Formula & Theory & Remark & Reaction barrier referenced to the separately adsorbed reactants [eV] \\
\hline
conversion of ZnCl* + H* to Zn* + HCl* over the ruthenium (0001) surface & optB88-vdW//rev-vdW-DF2 & the same calculation in rev-vdW-DF2 missed its lab check & 1.44 \\
c-[C(CHC)CHCHCHCH]* + O* → c-[C(CC)CHCHCHCH]* + OH* on Mo(110) & r2SCAN+rVV10//rev-vdW-DF2 & the same calculation in rev-vdW-DF2 missed its lab check & 1.97 \\